DFT results

Task: estimate the DFT-HSE06 result for S on O's site in HfZrO4 in Pc (polar orthorhombic phase, Hf and Zr in alternate (001) planes, charge +1, spin 1/2, on the O site with 2 Hf and 1 Zr at a mean 2.11 Å, about C1 symmetry, nucleus: Hf with 6 O at 2.03 to 2.25 Å and 1 S at 2.37 Å, 2.37 Å from the atom with the most spin) (remark: this charge is never the stable one).
Answer: N↑ − N↓ in the atom's Voronoi cell -0.010 electrons, p contribution to the site's PAW-sphere spin magnetisation -0.001 electrons and N$_d$↑ − N$_d$↓ in the atom's PAW sphere -0.010 electrons

Task: estimate the DFT-r2SCAN result for technetium incorporated on the zirconium sublattice ($\mathrm{Tc_{Zr}}$) in monoclinic zirconium dioxide in P2$_1$/c (M$_{tot}$ = 1 μ_B at q = -2, M$_{tot}$ = 2 μ_B at q = -3) (remark: the spin is unsure; a lower electronic state was found; one charge is never the lowest (negative U); one charge would lose its carrier to a band; from an extrapolated curve; such values missed their lab check).
Answer: Franck–Condon relaxation energy in charge state -3 after a vertical transition from charge state -2 1.97 eV

Task: estimate the RPBE//rev-vdW-DF2 result for the reaction Ti(N(CH3)2)4* → Ti(CH3NCH2)(N(CH3)2)3* + H* on Si/Ti-terminated Ti5Si3(0001) (remark: this method puts whole depositions too far uphill; the program warned about an electronic state).
Answer: energy of reaction with all species adsorbed separately -0.88 eV

Task: estimate the DFT-r2SCAN result for niobium incorporated on the nickel sublattice ($\mathrm{Nb_{Ni}}$) in nickel monoaluminide in Pm-3m.
Answer: q$_{Bader}$(Nb) -1.17 e, magnetic moment on the Nb atom 0.78 Bohr magnetons, V$_{rel}$ 12.4 Å³, minimum Nb-Al distance 2.60 Å and minimum Nb-Ni distance 2.88 Å

Task: estimate the DFT-HSE06 result for a defect pair of a substitutional indium atom and a substitutional gold atom ($\mathrm{In_{Si}}$–$\mathrm{Au_{Si}}$) in diamond cubic silicon in Fd-3m (charge -1, spin 1/2, about Cs symmetry, nucleus: Si with 4 Si at 2.36 Å, 3.82 Å from the atom with the most spin, mean of 2 alike) (remark: the isotropic part lacks core polarization).
Answer: ²⁹Si A-tensor principal component of least magnitude -18.7 MHz, ²⁹Si principal hyperfine coupling constant (intermediate in magnitude) -19.4 MHz and ²⁹Si HF tensor principal value A$_{ii}$ (largest in magnitude) -30.8 MHz

Task: estimate the LAK on r2SCAN geometries result for an O atom (bonded to 2 Ga; 3.24 Å from the defect) at an O vacancy holding one H (charge -1; as H on metal; the missing O was bonded to 1 In and 2 Ga; nearest metals Ga at 1.3 Å, Ga at 1.8 Å, In at 2.4 Å, Ga at 3.1 Å and Ga at 3.6 Å) in amorphous In-Ga-O with In:Ga = 1:5 (remark: such values missed their lab check; a learned potential made the glass; the structure isn't a minimum in HSE06; it may ionize in a larger cell; metals trap two of the electrons, and in HSE06 such forms are almost never as stable as charge +1).
Answer: oxygen-17 quadrupolar coupling C_Q -4.98 MHz

Task: estimate the RPBE on r2SCAN geometries result for manganese diffusion via vacancies in titanium monosilicide in Pnma (replacing titanium, paired with a titanium vacancy, with b < c < a) (remark: not checked against measurements; activation energies built on it missed their lab check).
Answer: migration barrier E$_m$ (∥ [010]) 2.95 eV, upper-bound activation energy for migration in three dimensions 3.37 eV and energy of the highest solute–vacancy exchange transition state above the lowest-energy solute–vacancy pair 1.90 eV

Task: estimate the r2SCAN+rVV10 result for the reaction O-SiMe(OMe)2* + H2O → O-SiMe(OH)(OMe)* + MeOH (co-reactant's ligand exchange; following O-H* + SiMe(OMe)3 → O-SiMe(OMe)2* + MeOH; the grafted Si is bonded to one O of the surface) on α-cristobalite SiO$_2$(101) slab with 4.9 single Si–OH groups per square nanometer of surface (1.63 nm² surface cell) (remark: charges from the smooth valence density).
Answer: net Bader charge of the reacting Si at the TS 3.11 e